Computed values

BaCu$_{2}$S$_{2}$ (C2/m) by r2SCAN+rVV10 → formation energy from the elements -1.07 eV per atom
LiVTe$_{2}$ (C2/m) by r²SCAN → average volume per atom 23.5 Å³/atom
Y$_{2}$MgNi$_{3}$Sb$_{3}$ (P3m1) by r²SCAN → magnetization M 0.00 μB/atom
Yb$_{2}$AlSi$_{2}$ (P4/mbm) by PBEsol, Reuss's bound at 300 K → B$_{R}$ (300 K, PBEsol) 75 GPa
Sr3P2S8 (R-3m) by r2SCAN+rVV10 → magnetization M 0.00 μB/atom
NiAs-type NiTe by GGA-PBE → formation energy from the elements -0.17 eV per atom; vs measured: formation enthalpy -8.52 kcal/mol (NiAs type, 298 K)
RbK2FeF6 (Fm-3m, cubic), start: r²SCAN by spin-polarised G0W0 from r2SCAN (with PBE+U's spin-orbit coupling added) → G0W0 quasiparticle band gap including spin-orbit coupling (r2SCAN starting point) 6.79 eV, conduction band edge spin splitting (r2SCAN+G0W0 with SOC) 0.94 eV, energy of the lowest unoccupied d level above the conduction band minimum (G0W0 on r2SCAN, with SOC) 0.00 eV
Na$_{3}$Gd$_{3}$Mg$_{2}$S$_{8}$ (C2/m) by GGA-PBE → formation energy from the elements -1.70 eV per atom
(H2O2)(Br2) (P21/c) by r2SCAN+rVV10 → density 3.34 g/cc, ΔE vs. competing phases 230 meV atom⁻¹, cohesive energy (E$_{coh}$) 2.54 eV per atom
(SCl$_{3}$)(SO$_{3}$Cl) (P3m1) by r2SCAN+D4 → average volume per atom 23.8 Å³/atom
NaScTi$_{2}$O$_{6}$ (R3) by HSE → computed minimum direct band gap 5.23 eV
Co17VO24 (P-3m1) by r2SCAN+U (remark: the magnetic order is undecided) → largest atom-resolved magnetic moment 2.46 μB, saturation magnetic polarisation J$_{s}$ 0.12 T, E(lowest non-FM order) − E(FM) -21 meV per magnetic atom